Cd₃Zn₂SeTe₄ (Imm2), (010) face, 4.4 Å film by PBEsol => ionization energy 5.25 eV
CsAgPSe₃ (P2₁/c), neutral vacancy on the selenium sublattice (site 3 of 3), 24-atom cell, from the pure elements by PET-MAD-S 1.6 (machine-learned potential) => formation energy 0.99 eV
RhGa₃ (P4₂/mnm) by HSE06 => calculated band gap 0.00 eV
Cd₄Hg₃Te₇ (Cm), chlorine substituting for tellurium (site 1 of 7), 1 in 21 by HSE06 => calculated widest gap near the Fermi level 0.279 eV, calculated gap between filled and empty levels 0.000 eV